amorphous SiO2 with a surface OH density of 4.1 nm⁻², band of the Si-O stretch of OH bonded to Si (the higher in wavenumber of 2 such; 2 modes per cell) at the reacting site after the step O-H* + SiMe3(NMe2) → O-SiMe2(NMe2)* + CH4, slab model with a cell area of 1.5 nm² | GGA-PBEsol (remark: not checked against measurements; one small patch, and a learned potential made the glass; the product may have lower forms; rough, from few k-points) | sum of the two in-plane components of the infrared intensity per cell: 290 km/mol
hexagonal GaN, substitutional B impurity at the Ga site next to a substitutional Li impurity at the Ga site, overall spin moment 1 μB when the defect charge is +1, 0 μB when it is 0, metastable arrangement when it is 0 | HSE (remark: the same atoms are lower as another defect) | ΔQ (+1/0): 4.01 amu^½ Å | largest single-atom relaxation between charge states +1 and 0: 0.43 angstrom
single Br atom on free-standing 1H-WS2 (monolayer), two S vacancies, one per face, at the shortest possible distance, at its landing spot on the sheet | RPBE-D3(0) on r2SCAN+rVV10 geometries | total magnetization: 1 Bohr magnetons
amorphous 2:1:3 indium-gallium-zinc oxide, In atom (neighbours O at 2.02, 2.03, 2.18, 2.22 and 2.28 Å; nearest metal In at 3.23 Å; 2.66 Å from the defect) at interstitial H (charge +1; as a hydroxyl; nearest metals Zn at 2.4 Å, In at 2.7 Å, In at 2.7 Å, Zn at 2.9 Å and Zn at 3.0 Å) | HSE06 on r2SCAN geometries (remark: such values missed their lab check, which had only other elements; a learned potential made the glass; the sign means little, as η is near 1) | nuclear quadrupole interaction constant C_Q(¹¹⁵In): -252 MHz | η (EFG): 0.93
adsorption structure of GeH4 on bare, non-hydroxylated β-Si3N4(0001), molecularly adsorbed at 0.67 per nm² | r2SCAN+rVV10 (remark: not checked against measurements; the surface is metastable, as it has a lower form; at best metastable, as a reacted form is lower in r2SCAN+rVV10) | binding energy to the surface (negative if bound): -0.99 eV
RuO2 [P42/mnm], rutile-type structure, in shear on (010) along [001], other stresses relaxed | r²SCAN (remark: run without spin, though a magnetic state lies lower at the highest stress) | interatomic distance of the most elongated Ru-O neighbor pair at 17.5% applied shear strain: 2.040 angstrom | interatomic distance of the most elongated Ru-O neighbor pair at 21% applied shear strain: 2.055 angstrom | interatomic distance of the most elongated Ru-O neighbor pair at 24.5% applied shear strain: 2.073 angstrom
wurtzite AlN, substitutional Pt impurity at the Al site, charge +1, spin 1, about C3v symmetry, nucleus: Al with 4 N at 1.87 to 1.91 Å, 2.99 Å from the atom with the most spin, mean of 3 alike | PBEsol on HSE06 geometries (remark: the sign means little, as η is near 1) | aluminum-27 nuclear quadrupole coupling eQV_zz/h: -4.53 MHz
clean RuAl(110), Pt atom (bonded to 4 C, and to 2 Ru and Al of the surface) of intact adsorbed Pt(MeCp)Me3, adsorbate coverage of 1.00 per nm² | r2SCAN ΔSCF on r2SCAN+rVV10 geometries (remark: its lab check passed, but had no case like this; partly dissociated, with a bond stretched by over 18%; its calibration, in a metal, may not carry over; at best metastable, as a reacted form is lower; less sure for a transition metal in a compound) | Pt 4f7/2 BE (vs. E_F, one-point calibration to experiment): 72.42 eV
freestanding (-111)-oriented monoclinic HfO2 (P21/c) thin film with a thickness of 6 cation layers, with 2 H2O taken up on each face, doped with 1 Ti for Hf per 44 Å² cell, dopants in the outermost cation layer | PBEsol on r2SCAN+rVV10 geometries (remark: not checked against measurements) | doping reaction energy (reactant: rutile TiO2, by-product: monoclinic HfO2): 0.147 eV per Ti
zincblende GaP [F-43m], substitutional N impurity at the P site next to the Ga vacancy, charge -1, spin 1, about C3v symmetry, nucleus: P with 3 Ga at 2.34 to 2.36 Å, with the most spin, mean of 3 alike | DD-PBE0 on HSE06 geometries | ∫(ρ↑ − ρ↓) dV over the atom's Voronoi cell: 0.433 electrons
gas-phase protolysis Ti(CH3)2Cp2 + CH3OH → Ti(CH3O)(CH3)Cp2 + CH4 | ωB97M-V//ωB97X-D3(BJ) (remark: this method missed its lab check on transition metals' reaction enthalpies) | Δ_rH(298 K): -145.8 kJ/mol | Δ_rG(100 °C, 1 bar): -137.5 kJ/mol | Δ_rG(200 °C, 1 bar): -135.0 kJ/mol | Δ_rG(300 °C, 1 bar): -132.4 kJ/mol | Δ_rG(400 °C, 1 bar): -129.7 kJ/mol
(0001)-oriented α-Al2O3 with its surface hydroxylated to 15.3 bridging OH per nm², C atom (in C2CoO2; bonded to O and Co; one of 2 alike) of the adsorbed product of the step O-H* + CoCp(CO)2 → O-Co(CO)2* + CpH, adsorbate coverage of 0.73 per nm² | r2SCAN ΔSCF on r2SCAN+rVV10 geometries (remark: not checked against measurements; the product may have lower forms; less sure, as electrons probably drifted into a level that the hole pulls down) | core-level C 1s binding-energy shift (relative to C bonded to O and Co in gaseous CoCp(CO)2): -1.44 eV | final-state (screening) part of the C 1s shift (relative to C bonded to O and Co in gaseous CoCp(CO)2): -0.73 eV
ZrO2(-111) (monoclinic phase, bare surface), etch step *ZrF + HF(g) → *ZrF-F + H (on 1 O), where F is shared with Zr (HF splitting its H-F bond; once the site has reacted with 1 HF), in-plane supercell area: 1.33 nm2 | rev-vdW-DF2//r2SCAN+rVV10 (remark: not checked against measurements; a higher saddle may lie on the way; the saddle covers only a later part of the step) | ΔE‡ relative to the initial state: 0.09 eV | ΔE_TS (relative to the separated reactants): -1.24 eV | effective barrier, defined as the largest rise from any state to a later state: 0.09 eV
bare CoSi2(111), ending in a Si-Co-Si trilayer, ordered monolayer of the amine C12H27N (R-NH2 → RNH2*, R = dodecyl), 3.28 molecules per nm², 2 per cell | optB88-vdW on rev-vdW-DF2 geometries (remark: this kind of calculation missed its lab check; such changes were mostly too negative; noisy by about 0.05 eV) | work function shift ΔΦ on coating: -2.79 eV
decomposition of surface-bound HCHO to surface-bound CH2 and O on Ir(111) with 7.8 coadsorbed CO per nm², periodic surface cell of 1.03 square nanometres | RPBE//rev-vdW-DF2 (remark: not checked against measurements; the layer rearranges into a higher form than its reference, and a lower one may exist) | ΔE_r (each adsorbed species calculated separately): 0.27 eV
adsorbate-free Pd(111) surface, ordered monolayer of the carboxylic acid C7H6O2 (R-COOH → RCOO* + ½ H2, R = phenyl), areal density 4.36 nm⁻², 2-molecule supercell | r2SCAN+rVV10 on rev-vdW-DF2 geometries (remark: not checked against measurements; r2SCAN+rVV10's magnetism here may be an artefact) | average reaction energy per adsorbate (uncoated surface and gas as reference, negative = favourable): -0.79 eV | substrate work function before coating: 5.34 eV
Si3N4/GaN stack with interfaces on the polar GaN faces, N atom (bonded to 1 N at 1.64 Å, 2 Si at 1.78 to 1.82 Å and 1 Ga at 2.06 Å; 2.7 Å from the defect's centre; 1.3 Å into the amorphous Si3N4 from the interface at the Ga face (0001) of GaN) at an N dangling bond (backed by two Si and one Ga) (charge +1; 1.3 Å into the amorphous Si3N4 from the interface at the Ga face (0001) of GaN) in a stack | HSE06 ΔSCF (remark: atoms' shifts narrowly missed their lab check; one small model of the interface; includes a wider rearrangement of the stack) | N 1s chemical shift relative to the same atom in the absence of the defect: 2.51 eV
MgO [Fm-3m], substitutional Na impurity at the Mg site next to the Mg vacancy, charge -1, spin 1, about C2v symmetry, nucleus: O with 5 Mg at 2.02 to 2.07 Å, 3.08 Å from the atom with the most spin, mean of 2 alike | PBEsol on HSE06 geometries | ¹⁷O Fermi contact term: -2.65 MHz | ¹⁷O anisotropic hfi parameter (A∥ − a)/2: -7.03 MHz | e²qQ/h for ¹⁷O: 1.08 MHz | ∫(ρ↑ − ρ↓) dV over the atom's Voronoi cell: 0.110 electrons
Ge3N4 [P63/m], β-Si3N4 type, [2-1-10] tension, other stress components relaxed | r²SCAN | relative change in volume ΔV/V_0 under 1% tensile strain: 0.4 % | relative change in volume ΔV/V_0 under 2.5% tensile strain: 1.0 % | relative change in volume ΔV/V_0 under 5% tensile strain: 2.1 % | relative change in volume ΔV/V_0 under 7.5% tensile strain: 3.0 % | relative change in volume ΔV/V_0 under 10% tensile strain: 4.0 % | relative change in volume ΔV/V_0 under 12.5% tensile strain: 5.1 %
BH3 on I-precovered Mo(110) (6.2 I/nm²), periodic surface cell of 1.12 square nanometres | rev-vdW-DF2 (remark: this method missed its lab check on clean surfaces) | ΔE_ads (negative for stable adsorption): -2.00 eV | change in adsorption energy relative to the clean surface (positive = weaker binding): 0.97 eV
orthorhombic (Pca2_1) Hf0.5Zr0.5O2(001) ferroelectric capacitor with Pd(110) electrodes at zero bias, 8 cation planes thick, ordered alloy, fcc Pd strained to fit the film, abrupt single-domain model, polarization counted from cubic fluorite, polarized from bottom to top, with one O moved from the film's outermost layer into the electrode at the top interface, one per 79 Å², neutral cell, planes counted from the interface that the polarization points away from | r2SCAN+rVV10 (remark: not checked against measurements; an electrode reconstructed; the defect may be spread over several sites) | mean Bader charge per cation in cation plane 7: 2.66 e | mean Bader charge per cation in cation plane 8: 2.44 e
interstitially incorporated Zn in amorphous Ru50Ti50, inserted into the largest voids, then relaxed, average over sites | r²SCAN (remark: a learned potential made the glass) | net atomic charge of Zn at its resting site from Bader analysis: -0.32 e | atoms-in-molecules (AIM) volume of Zn at its stable site: 14.0 Å3 | on-site magnetic moment of zinc in its relaxed configuration: 0 Bohr magnetons | first-neighbour distance of the Zn atom at its local energy minimum: 2.51 angstrom
nonpolar orthorhombic Pbcn HfO2 co-doped with 12.5 cat.% Y and 6.25 cat.% Ti and charge-compensated by vacancies on 3.12% of the oxygen sites, zero pressure, one Hf26Y4Ti2O62 SQS | HSE06 on r2SCAN+rVV10 geometries (remark: not checked against measurements; the polar phase is strongly distorted) | relative energy (polar Pca2_1 phase = 0): 52.5 meV per formula unit
clean TiN(100) surface, ordered monolayer of the alcohol C8H18O (R-OH → RO* + ½ H2, R = octyl), areal density 3.74 nm⁻², 1-molecule supercell | rev-vdW-DF2 (remark: not checked against measurements) | average reaction energy per adsorbate (uncoated surface and gas as reference, negative = favourable): -1.89 eV | area-normalised energy of reaction between the uncoated substrate and the vapour (negative when exothermic): -7.1 eV/nm² | substrate work function before coating: 3.20 eV
ZnGaInO4 [P2/m], substitutional Sn impurity at the Ga site next to a Zn-on-Ga antisite, Ga and Zn ordered in rows, charge +1, spin 1/2, about C1 symmetry, nucleus: Zn with 4 O at 1.95 to 2.11 Å, part of the defect, 2.11 Å from the atom with the most spin | PBEsol on HSE06 geometries | ⁶⁷Zn electric quadrupole coupling e²qQ/h: 16.8 MHz | ∫(ρ↑ − ρ↓) dV over the atom's Voronoi cell: 0.003 electrons
amorphous 1:1:2 indium-gallium-zinc oxide, random atom, no defects | LAK ΔSCF on r2SCAN geometries (remark: not checked against measurements; a learned potential made the glass) | Ga 2p ⟨ΔE_b⟩ over 16 sites (zero at the mean Ga binding energy of the film without defects): -0.03 eV | E_b(Ga 2p, lowest of 16 sites) − E_b(Ga 2p, defect-free film mean): -0.45 eV | highest Ga 2p core-level shift among 16 sites, relative to the mean Ga 2p binding energy of the defect-free film: 0.46 eV | dispersion (1 s.d.) of gallium 2p core-level shifts among 16 sites: 0.24 eV | average Ga 2p chemical shift for gallium bonded to 4 O (11 sites, relative to the mean gallium binding energy in the defect-free film): -0.08 eV | average Ga 2p chemical shift for gallium bonded to 5 O (5 sites, relative to the mean gallium binding energy in the defect-free film): 0.06 eV
Sb2Te3, knocked-on tellurium atom, tetradymite structure, primary knock-on atom coordinated by 3 Sb, 140-atom simulation cell at 0 K with the r2SCAN+rVV10 lattice, Miller-Bravais recoil direction [0.09 0.91 -1 0.08], 16° from the nearest bond direction, straight-line path passing 0.8 Å from the Sb atom 2.9 Å ahead | r2SCAN molecular dynamics (remark: not checked against measurements) | total formation energy of the relaxed defects left by a recoil of 17.2 eV: 1.11 eV
GaSb:Te (F-43m, N_Te = 2.7×10²⁰ cm⁻³, 1.56% of Sb sites), periodic dopant array, charge state q = 0, cell fixed to the undoped r2SCAN+rVV10 lattice, no SOC | LAK on r2SCAN geometries (remark: not checked against measurements; the sampled k-points may miss some valleys) | E_F − E_C: 0.384 eV
reaction MoBr4(g) + Si3H8(g) → MoSi2(s) + SiBr4(g) + 4 H2(g) | r2SCAN+rVV10//rev-vdW-DF2 (remark: this method missed its lab check, putting depositions too far uphill) | E_elec(products) − E_elec(reactants): -3.94 eV | reaction free energy at 200 °C with each gas at 1 bar: -5.15 eV | reaction free energy at 300 °C with each gas at 1 bar: -5.37 eV | reaction free energy at 400 °C with each gas at 1 bar: -5.59 eV
gas-phase protolysis Ni(Me-amd)2 + HCOOH → Ni(Me-amd)(HCOO) + HMe-amd, HMe-amd: N,N'-dimethylacetamidine, Me-amd: N,N'-dimethylacetamidinate | transition-state theory with Eckart tunneling on ωB97M-V//ωB97X-D3(BJ) (remark: this method missed its lab check on rates; spin-contaminated; overstated, as the saddle lies below the reactants) | log₁₀ of the rate coefficient in cm³ molecule⁻¹ s⁻¹ at 100 °C in the high-pressure limit: -10.1 | log₁₀ of the rate coefficient in cm³ molecule⁻¹ s⁻¹ at 200 °C in the high-pressure limit: -11.0 | log₁₀ of the rate coefficient in cm³ molecule⁻¹ s⁻¹ at 300 °C in the high-pressure limit: -11.6 | log₁₀ of the rate coefficient in cm³ molecule⁻¹ s⁻¹ at 400 °C in the high-pressure limit: -12.0
amorphous In-Ga-Zn oxide (In:Ga:Zn = 5:1:3), In atom (with a share of the trapped electrons; neighbours O at 2.16, 2.29, 2.31, 2.32 and 2.43 Å; nearest metal In at 2.92 Å; 1.91 Å from the defect) at an O vacancy holding one H (charge -1; as H on metal; the missing O was bonded to 4 In; nearest metals In at 1.8 Å, In at 1.9 Å, In at 2.1 Å, In at 2.8 Å and Ga at 3.7 Å) | r²SCAN (remark: such values missed their lab check, which had only other elements; a learned potential made the glass; it may ionize in a larger cell; metals trap two of the electrons, and in HSE06 such forms are almost never as stable as charge +1) | nuclear quadrupole interaction constant C_Q(¹¹⁵In): 202 MHz | η (EFG): 0.78
initially bare Si(100), with buckled dimers (p(2×2)), after adding 10.2 Cl per nm², one impact of a neutral 50 eV Ar atom, incident along the normal, aimed at a point 0.1 Å from the middle of the widest gap between the top atoms, on a line that passes 0.29 Å from Cl 1.1 Å below the top and 0.60 Å from Si 3.0 Å below the top, slab at 0 K, at the moment of the greatest force on the projectile | RPBE on r2SCAN geometries (remark: not checked against measurements; one trajectory, not a mean) | relative potential energy (reference: substrate at rest, projectile far from the surface): 25.46 eV